{"formula": "Cr1 O4 Sr1", "sg": "I41/amd, tetragonal", "xc": "DFT-r2SCAN", "remark": "doubtful", "m_h* (harmonic average over directions) [m_e]": 5.042}
{"formula": "As4 Cd1 Hg1 Sr4", "sg": "Cm, monoclinic", "xc": "DFT-PBEsol", "remark": "doubtful: the gap is so narrow that the bands may be inverted", "m_h* (harmonic average over directions) [m_e]": 0.161}
{"formula": "Cd1 Mg1 P4 Sn2", "sg": "I-4, tetragonal", "xc": "DFT-PBEsol", "m_h* (harmonic average over directions) [m_e]": 0.201, "Hill-averaged shear modulus G_H [GPa]": 27.72, "Young's modulus E in the Hill approximation [GPa]": 72.47, "highest Γ-point phonon frequency of the simulation cell [cm-1]": 359.9, "ΔH_mix relative to CdSnP2 (I-42d) and MgSnP2 (I-42d) [meV atom⁻¹]": -0.549, "Poisson's ratio (Voigt–Reuss–Hill average)": 0.307}
{"formula": "Br5 Cl1 In2 Tl2", "sg": "P1, triclinic", "xc": "DFT-r2SCAN", "remark": "doubtful", "m_h* (harmonic average over directions) [m_e]": 1.013}